Computed values

- Ga dangling bond back-bonded to three N atoms near the HfO2/GaN(0001) interface, 0.7 Å into the GaN from interface 1, the Ga face, (0001), of GaN against HfO2, total charge 0, reaction: Ga• + HF → Ga-F + H: r²SCAN (remark: one path at one site in one model; not checked against measurements) total-energy change from separated reactants to separated products 0.06 eV
- •Ge≡Ge3 defect near the GeO2/Ge(001) interface in model 2, 2.3 Å into the Ge from interface 1, total charge 0, reaction: Ge• + H2 → Ge-H + H: HISS (remark: one path at one site in one model; not checked against measurements) total-energy change from separated reactants to separated products 1.31 eV
- Si dangling bond (three Si back bonds) near the interface of HfO2/SiO2/Si(001), 0.6 Å into the Si from interface 4, the lower (001) face of Si against SiO2, total charge 0, reaction: Si• + HF → Si-F + H: r²SCAN+rVV10 (remark: one path at one site in one model; not checked against measurements) total-energy change from separated reactants to separated products 0.42 eV